When splitting of Ru(C2H5)(CO)* into co-products Ru(CO)* and C2H5* on the (0001) face of ruthenium is calculated with RPBE//rev-vdW-DF2 (remark: this method puts whole depositions too far uphill), the reaction energy with each species adsorbed separately is 0.33 eV. We ran r²SCAN+rVV10 on the reaction BuSH → SBu* + H* (by S-H scission, with the H going to the surface's O; BuSH = butanethiol) on molybdenum (110) surface with an ordered (2×1) oxygen adlayer in three-fold hollows at half-monolayer coverage (supercell area of 1.12 nm²) (remark: not checked against measurements) and found that its ΔEr for forming the adsorbed products from the non-interacting reactants is -1.83 eV. We ran rev-vdW-DF2//r²SCAN+rVV10 on the reaction Br* + H* → HBr(g) (recombinative desorption) at the two atoms of one dimer (Ge-Br and Ge-H) on Ge(001) 2×1 surface without co-adsorbates (surface supercell of 2.56 nm²) (remark: not checked against measurements) and found that its energy change of reaction, final state = separated products is 1.74 eV. We ran optB88-vdW//rev-vdW-DF2 on dissociation of adsorbed SiI3N(CH3)2 into SiI2N(CH3)2* and I* on Si-terminated t-WSi2(112) (tetragonal) (remark: not checked against measurements) and found that its reaction energy with each species adsorbed separately is -1.65 eV. We ran optB88-vdW//rev-vdW-DF2 on the reaction CH2OH* → CHOH* + H* on Si-terminated CoSi2(111) (remark: not checked against measurements) and found that its reaction energy with each species adsorbed separately is 0.17 eV. We ran optB88-vdW//rev-vdW-DF2 on the reaction CH3CHC* → CH2CHC* + H* on Al-terminated γ-TiAl(110) (remark: not checked against measurements) and found that its reaction energy with each species adsorbed separately is -0.01 eV. We ran r²SCAN+rVV10 on the reaction N-H* + Ru(cymene)(chd) → N-Ru(cymene)(chd·H)* (Ru(cymene)(chd) = (1,3-cyclohexadiene)(p-cymene)ruthenium) on NH2/NH3-terminated AlN(0001), with NH2 on 3/4 and NH3 on 1/4 of the topmost Al atoms (supercell area of 1.00 nm²) (remark: not checked against measurements; includes a surface proton's move; the polar slab has an unscreened field) and found that its ΔE_rxn (separated reactants → adsorbed products, surface annealed) is 0.39 eV. We ran rev-vdW-DF2 on the reaction CCHCH2CHCCH2CH2CHO* → CCHCH2CHCCH2CH2CO* + H* on Ir(111) (remark: not checked against measurements) and found that its reaction energy with each species adsorbed separately is -0.78 eV. We ran PBE0-D3(BJ) on r²SCAN+rVV10 geometries on the reaction Si-Si + H2 → Si-H + H-Si of one molecule with one Si-Si bond in amorphous hydrogenated silicon carbide (a-SiC:H) containing 42 at.% hydrogen (Si40C44H60 model) (cleaving one typical 2.28 Å bond, attacked Si center with 2 C and 2 Si ligands, leaving Si with 3 C and 1 Si, angles to the bond at the leaving atom 103°, 112° and 117°) (remark: the same calculation in r2SCAN+rVV10 missed its lab check on reaction energies; the glass is a bond-switching model) and found that its ΔE_rxn (vs. free molecule + empty glass, negative = favourable) is 0.79 eV. When Al(N(CH3)2)2(Me-amd)* → Al(N(CH3)2)(Me-amd)* + N(CH3)2* on the Al/Sc-terminated Al3Sc(111) surface (Me-amd: N,N'-dimethylacetamidinate) is calculated with rev-vdW-DF2 (remark: this method puts whole depositions too far uphill), the reaction energy with each species adsorbed separately is -0.40 eV. When the reaction O3* → O2* + O* on Cu(111) is calculated with RPBE//rev-vdW-DF2 (remark: not checked against measurements), the reaction energy with each species adsorbed separately is -1.41 eV. We ran optB88-vdW//rev-vdW-DF2 on the elementary step CCHCHC* + * → CCHCC* + H* on Rh(211) (remark: not checked against measurements) and found that its reaction energy with each species adsorbed separately is 0.70 eV. When the reaction AlMe2(OiPr) → AlC4H10O* + CH3* (AlMe2(OiPr) = isopropoxodimethylaluminium) at a full inhibitor layer of (dimethylamino)trimethylsilane (bound by SiMe3(NMe2) → SiC5H14N* + ½ H2; 2.0 per nm²), less one molecule per cell, on bare W(110) (1.48 nm² cell) is calculated with optB88-vdW//r²SCAN+rVV10 (remark: not checked against measurements), the ΔEr for forming the adsorbed products from the non-interacting reactants is -2.63 eV. We ran r²SCAN+rVV10//rev-vdW-DF2 on dissociation of adsorbed AlCl2F into AlCl2* and F* on Al-terminated Al3Ti(110) (remark: this method puts whole depositions too far uphill) and found that its reaction energy with each species adsorbed separately is 0.50 eV. We ran HSE06-D3(BJ)//r²SCAN+rVV10 on the reaction [C2H3O2]* + MoO2Cl2 → Cl* + [C2H3O2]MoO2Cl* at a full inhibitor layer of acetic acid (bound by AcOH + OH* → C2H3O2* + H2O; 5.7 per nm²), less one molecule per cell, on wurtzite CoO(0001) with 5.7 bridging OH per nm² (a model of cobalt's native oxide) (1.40 nm² cell) (remark: not checked against measurements) and found that its ΔEr for forming the adsorbed products from the non-interacting reactants is -0.91 eV. When the reaction Zn-O + H2O → Zn-OH + H-O of one molecule with one Zn-O bond in InGaZnO4 in the amorphous state (averaged over 3 representative bonds) is calculated with rev-vdW-DF2 on r²SCAN+rVV10 geometries (remark: the same calculation in r2SCAN+rVV10 missed its lab check on reaction energies; a learned potential made the glass; the search is unsure in glasses with a metal; many such bonds gave no path; at some sites the attacked bond doesn't fully break; at some sites it includes a lasting rearrangement of the glass), the ΔE_rxn (vs. free molecule + empty glass, negative = favourable) is 0.77 eV.